Simulation summary

A Cl atom (bonded to Si of the surface) of reacted ZrCl4 (split into Cl3Zr (on O) and Cl (on Si)) on CH3-terminated amorphous SiO2 (4.1 Si-CH3 nm⁻²) (adsorbate coverage of 0.69 per nm²) was studied in HSE06 ΔSCF on r2SCAN+rVV10 geometries (remark: its lab check passed, but had no case like this; one small patch, and a learned potential made the glass; other products may be lower), where its Cl 2p3/2 core ionization energy (relative to the vacuum level of the surface with no adsorbate, calibrated using one experimental peak) equals 204.69 eV.
Within PBEsol ΔSCF on r2SCAN+rVV10 geometries, a Cl atom (in Cl3Si; bonded to Si, and to Cu of the surface) of reacted SiCl4 (split into Cl3Si (on Cu) and Cl (on Cu)) on pristine Cu(111) (adsorbate coverage of 1.14 per nm²) (remark: its lab check passed, but had no case like this; other products may be lower) is found to have a BE(Cl 2p3/2) relative to the Fermi edge with single-line experimental calibration of 198.93 eV.
A Cl atom (bonded to Ga) of intact adsorbed GaCl3 on clean (110)-oriented NiAl surface (adsorbate coverage of 1.08 per nm²) was studied in PBEsol ΔSCF on r2SCAN+rVV10 geometries (remark: its lab check passed, but had no case like this; at best metastable, as a reacted form is lower), where its BE(Cl 2p3/2) relative to the Fermi edge with single-line experimental calibration equals 198.29 eV.
Within r2SCAN ΔSCF on r2SCAN+rVV10 geometries, a Cl atom (bonded to Hf; one of 4 alike) of intact adsorbed HfCl4 on AlN(10-10) with coadsorbed OH and H, one on each first-layer Al and N atom, respectively (adsorbate coverage of 1.08 per nm²) (remark: its lab check passed, but had no case like this; the surface is metastable, as it has a lower form) is found to have a Cl 2p3/2 core ionization energy (relative to the vacuum level of the surface with no adsorbate, calibrated using one experimental peak) of 203.18 eV.
A Cl atom (in Cl4W; bonded to W; one of 2 alike) of reacted WCl6 (split into Cl4W (on Al and Ru) and 2 × Cl (on Al and Ru)) on clean (110)-oriented RuAl surface (adsorbate coverage of 1.00 per nm²) was studied in r2SCAN ΔSCF on r2SCAN+rVV10 geometries (remark: its lab check passed, but had no case like this; other products may be lower), where its BE(Cl 2p3/2) relative to the Fermi edge with single-line experimental calibration equals 198.62 eV.
A Cl atom (in Cl2Zr; bonded to Zr; accepting an H bond from O) of the adsorbed product of the step O-H* + O-ZrCl3* → (O)2ZrCl2* + HCl (earlier: ZrCl4 binds at O-H and loses Cl as HCl) on hydroxyl-terminated α-Al2O3(0001) at a bridging OH coverage of 15.3 nm⁻² (adsorbate coverage of 0.73 per nm²) was studied in HSE06 ΔSCF on r2SCAN+rVV10 geometries (remark: its lab check passed, but had no case like this; the product may have lower forms), where its Cl 2p3/2 core ionization energy (relative to the vacuum level of the surface with no adsorbate, calibrated using one experimental peak) equals 202.69 eV.
A Cl atom (bonded to Si, and to Ru of the surface) of intact adsorbed SiCl2 on Ru(0001) with one hcp-bound O atom per four top-layer Ru atoms (2×2 periodicity) (adsorbate coverage of 0.99 per nm²) was studied in r2SCAN ΔSCF on r2SCAN+rVV10 geometries (remark: its lab check passed, but had no case like this; a bond of the surface opens), where its BE(Cl 2p3/2) relative to the Fermi edge with single-line experimental calibration equals 198.77 eV.
Within RPBE ΔSCF on r2SCAN+rVV10 geometries, a Cl atom (bonded to Ti of the surface) of the adsorbed product of the step HfCl4 → HfCl3* + Cl* on clean (100)-oriented TiN surface (adsorbate coverage of 0.86 per nm²) (remark: its lab check passed, but had no case like this; the program warned about the relaxation's electronic state; the product may have lower forms) is found to have a BE(Cl 2p3/2) relative to the Fermi edge with single-line experimental calibration of 198.05 eV.
A Cl atom (in Cl3Hf; bonded to Hf, and to Zn of the surface; one of 2 alike) of the adsorbed product of the step O-H* + HfCl4 → O-HfCl3* + HCl on hydroxylated (0001) surface of wurtzite ZnO with 5.6 bridging OH groups per nm² (adsorbate coverage of 0.92 per nm²) was studied in PBEsol ΔSCF on r2SCAN+rVV10 geometries (remark: its lab check passed, but had no case like this; the slab has an unscreened polarization field; the slab's own field lowers the top's lines by roughly 0.2 eV against the substrate's; the product may have lower forms), where its Cl 2p3/2 core ionization energy (relative to the vacuum level of the surface with no adsorbate, calibrated using one experimental peak) equals 201.99 eV.
A Cl atom (in Cl3Ti; bonded to Ti, and to 2 Mo of the surface; Cl-Ti 2.48 Å, Cl-surface Mo 2.61 Å) of the adsorbed product of the step TiCl4 → TiCl3* + Cl* on bare Mo(110) (coverage 0.89 per nm²) was studied in PBEsol ΔSCF on r2SCAN+rVV10 geometries (remark: its lab check passed, but had no case like this; the product may have lower forms), where its BE(Cl 2p3/2) relative to the Fermi edge with single-line experimental calibration equals 199.67 eV.
A Cl atom (in ClMoO2; bonded to Mo) of the adsorbed product of the step O-H* + MoO2Cl2 → O-MoO2Cl* + HCl on hydroxylated monoclinic HfO2(-111) surface (2.3 terminal OH/nm², 2.3 bridging OH/nm²) (adsorbate coverage of 0.76 per nm²) was studied in HSE06 ΔSCF on r2SCAN+rVV10 geometries (remark: its lab check passed, but had no case like this; the product may have lower forms), where its Cl 2p3/2 core ionization energy (relative to the vacuum level of the surface with no adsorbate, calibrated using one experimental peak) equals 204.49 eV.
Within RPBE ΔSCF on r2SCAN+rVV10 geometries, a Cl atom (in Cl2Si; bonded to Si) of reacted Si2Cl6 (split into Cl3Si2 (on Co) and 3 × Cl (on Co)) on pristine Co(0001) (adsorbate coverage of 1.19 per nm²) (remark: its lab check passed, but had no case like this; other products may be lower) is found to have a BE(Cl 2p3/2) relative to the Fermi edge with single-line experimental calibration of 198.95 eV.
A Cl atom (bonded to B, and to Al of the surface; one of 2 alike) of intact adsorbed BCl3 on pristine Al(111) (adsorbate coverage of 0.91 per nm²) was studied in r2SCAN ΔSCF on r2SCAN+rVV10 geometries (remark: its lab check passed, but had no case like this), where its BE(Cl 2p3/2) relative to the Fermi edge with single-line experimental calibration equals 199.41 eV.
A Cl atom (in Cl4H2NSi2; bonded to Si; Cl-Si 2.05 Å; one of 3 alike) of the adsorbed product of the step N-Si(SiCl3)Cl2* + NH3 → N-Si(SiCl3)Cl(NH2)* + HCl (earlier: Si2Cl6 binds at N-H and loses Cl as HCl; SiCl3 = trichlorosilyl) on β-Si3N4(0001) with 6.0 NH2 and 6.0 NH per nm² (coverage 0.67 per nm²) was studied in HSE06 ΔSCF on r2SCAN+rVV10 geometries (remark: its lab check passed, but had no case like this; the product may have lower forms), where its Cl 2p3/2 core ionization energy (relative to the vacuum level of the surface with no adsorbate, calibrated using one experimental peak) equals 204.31 eV.
Within PBEsol ΔSCF on r2SCAN+rVV10 geometries, a Cl atom (bonded to Si of the surface) of reacted Cl2 (split into Cl (on Si) and Cl (with no bond to the surface)) on Si(100)-(2×1) with one NH2 and one H coadsorbed on each dimer in a non-alternating arrangement along the row (adsorbate coverage of 0.85 per nm²) (remark: other products may be lower) is found to have a Cl 2p3/2 core ionization energy (relative to the vacuum level of the surface with no adsorbate, calibrated using one experimental peak) of 203.34 eV.
A Cl atom (in Cl3Si; bonded to Si) of reacted SiCl4 (split into Cl3Si (on Si and Ti) and Cl (on Ti)) on clean (001)-oriented C54 TiSi2 surface (adsorbate coverage of 0.64 per nm²) was studied in PBEsol ΔSCF on r2SCAN+rVV10 geometries (remark: its lab check passed, but had no case like this; the thin slab distorts; the surface is metastable, as it has a lower form; other products may be lower), where its BE(Cl 2p3/2) relative to the Fermi edge with single-line experimental calibration equals 199.93 eV.